{"compound": "NpNaKBr₆", "space_group": "P3̄1c, trigonal", "method": "r2SCAN+rVV10", "energy above the convex hull [meV/atom]": 13, "atomisation energy per atom [eV/atom]": 3.53, "density [g/cm³]": 4.06, "formation energy E_f calculated with spin–orbit coupling (SOC) [eV/atom]": -1.759}
{"compound": "Pd₁₆Mg₆Si₇", "space_group": "Fm3̄m, cubic", "method": "DFT-r2SCAN", "Pd 4d electron count per atom (filled states)": 9.4, "band center ε_4d − EF of occupied Pd states [eV]": -3.63, "Si 3p electron count per atom (filled states)": 3.1, "band center ε_3p − EF of occupied Si states [eV]": -4.16}
{"compound": "Rb2PbCoO4", "space_group": "I-4", "method": "r2SCAN+U", "electron density-of-states effective mass [mₑ]": 0.22, "effective density of states in the conduction band at 300 K [cm⁻³]": 2.6e+18, "energy of the next same-spin conduction band above the lowest conduction band [eV]": 4.54, "energy offset to the CBM of the other spin channel [eV]": 0.16, "hole effective mass [mₑ]": 2.3, "mdh* [mₑ]": 4.6}
{"compound": "GaInHgSe₄", "space_group": "I4̄, tetragonal", "method": "r2SCAN+rVV10", "centroid of the occupied Ga 4s PDOS (E_VBM = 0) [eV]": -7.06, "Ga 4p electron count per atom (filled states)": 1.8, "Se 4p electron count per atom (filled states)": 4.6, "centroid of the occupied Se 4p PDOS (E_VBM = 0) [eV]": -2.24}
{"compound": "RbTlAsS3", "space_group": "C2/m", "method": "r2SCAN+rVV10", "centroid of the occupied As 4s PDOS (E_VBM = 0) [eV]": -12.34, "As 4p electron count per atom (filled states)": 2.8, "S 3p electron count per atom (filled states)": 4.7, "centroid of the occupied S 3p PDOS (E_VBM = 0) [eV]": -1.82}
{"compound": "PbGe₃Se₄", "space_group": "Pm, monoclinic", "method": "r2SCAN+rVV10", "theoretical min. direct gap [eV]": 1.13, "theoretical SOC-corrected band gap [eV]": 0.65}
{"compound": "Pt₇Ge₂Sb", "space_group": "I4/mmm, tetragonal", "method": "DFT-r2SCAN", "modulus of rigidity (G) [GPa]": 52.5, "modulus of elasticity [GPa]": 145, "Poisson ratio": 0.38, "density [g/cm³]": 16.3, "bulk modulus under hydrostatic loading [GPa]": 198, "universal anisotropy index (5G_V/GR + KV/KR − 6)": 1.0}
{"compound": "VAg₂F₆", "space_group": "P2₁/c, monoclinic", "method": "r2SCAN+U shifted to the HSE06 gap", "direct-transition absorption onset at α = 1 × 10⁴ cm⁻¹ [eV]": 3.18, "theoretical absorption onset energy minus bandgap [eV]": 0.09, "direct-transition absorption onset at α = 10 × 10⁴ cm⁻¹ [eV]": 4.01, "direct absorption coefficient at 589 nm [per μm]": 0.00, "ideal solar cell efficiency for a 0.5 μm thick absorber with direct absorption only [%]": 2.5}
{"compound": "AmPaBa₂O₆", "space_group": "R3̄m, rhombohedral", "method": "DFT-HSE06", "theoretical min. direct gap [eV]": 3.26}
{"compound": "CoZn3", "space_group": "I4/mmm", "method": "DFT-r2SCAN", "formation energy [eV/atom]": -0.03}
{"compound": "Ga₈In", "space_group": "I4/mmm, tetragonal", "method": "DFT-r2SCAN", "In 5s projected DOS at the Fermi level (states/eV per In atom)": 0.11, "In 5p projected DOS at the Fermi level (states/eV per In atom)": 0.17, "Ga 4s projected DOS at the Fermi level (states/eV per Ga atom)": 0.10, "Ga 4p projected DOS at the Fermi level (states/eV per Ga atom)": 0.22}
{"compound": "La₈As₃P₄", "space_group": "C2/m, monoclinic", "method": "r2SCAN+rVV10", "electron count per formula unit in the interstitial region": 0.22}
{"compound": "ZnAg₃Mg₂Sc₂", "space_group": "P4̄m2, tetragonal", "method": "DFT-r2SCAN", "Fermi-level density of states [per eV per atom]": 0.60}
{"compound": "V3Mn4Co", "space_group": "P4/mmm", "method": "r2SCAN + spin-orbit coupling", "spin magnetization [T]": 0.61}
{"compound": "K8SrPo6", "space_group": "I-42m", "method": "r2SCAN+rVV10", "electric field gradient Vzz at K [×10²¹ V/m²]": 0.67, "quadrupole asymmetry parameter for potassium": 0.71, "magnitude of the K quadrupole coupling constant [MHz]": 0.977, "highest K NQR frequency [MHz]": 0.528, "electric field gradient Vzz at Sr [×10²¹ V/m²]": 5.03, "quadrupole asymmetry parameter for strontium": 0.00}
{"compound": "NaInGa2Cl8", "space_group": "P-3", "method": "r2SCAN+rVV10", "magnitude of the In quadrupole coupling constant [MHz]": 1.02, "highest In NQR frequency [MHz]": 0.170, "electric field gradient Vzz at Ga [×10²¹ V/m²]": -0.23, "quadrupole asymmetry parameter for gallium": 0.00, "magnitude of the Ga quadrupole coupling constant [MHz]": 0.943, "highest Ga NQR frequency [MHz]": 0.472}
{"compound": "CaVP2O7", "space_group": "P-1", "method": "r2SCAN+U", "net magnetization [μ_B/atom]": 0.00}
{"compound": "AlPtNb₆", "space_group": "Pm3̄, cubic", "method": "DFT-r2SCAN", "site-resolved magnetic moment (Nb) [μ_B]": 0.07, "site-resolved magnetic moment (Pt) [μ_B]": 0.07}
{"compound": "IrNa₂K₂O₄", "space_group": "P2₁/c, monoclinic", "method": "DFT-r2SCAN", "net magnetization [μ_B/atom]": 0.00}
{"compound": "Ta6MnRu", "space_group": "I4/mmm", "method": "DFT-r2SCAN", "N(EF) including spin-orbit coupling [per eV per atom]": 0.50, "binding energy per atom relative to free atoms (SOC included) [eV/atom]": 6.97}
{"compound": "Pt₃PdSi₂", "space_group": "Pmc2₁, orthorhombic", "method": "DFT-r2SCAN", "ε2 at 0.5 eV excluding the intraband (Drude) term": 37, "ε2 at 0.75 eV excluding the intraband (Drude) term": 22, "ε2 at 1 eV excluding the intraband (Drude) term": 20, "ε2 at 1.25 eV excluding the intraband (Drude) term": 31, "ε2 at 1.5 eV excluding the intraband (Drude) term": 30, "ε2 at 2 eV excluding the intraband (Drude) term": 25}
{"compound": "Ni₄Ca₂AsP₃", "space_group": "P4̄m2, tetragonal", "method": "DFT-r2SCAN", "λ at the reflectance dip [nm]": 430, "dip reflectance [%]": 30}
{"compound": "Bi₂AuPdBa", "space_group": "P2₁/m, monoclinic", "method": "r2SCAN+rVV10", "absorption cross section per unit volume of a small sphere in water from 400 to 700 nm [μm²/μm³]": 21, "absorption cross section per unit volume of a small sphere in water from 700 to 1350 nm [μm²/μm³]": 7.6}
{"compound": "Ce₅LaN₆", "space_group": "C2/m, monoclinic", "method": "DFT-r2SCAN", "normalized volume derivative of the magnetic moment, (V/M)(dM/dV)": 3.50, "bulk modulus under hydrostatic loading [GPa]": 120}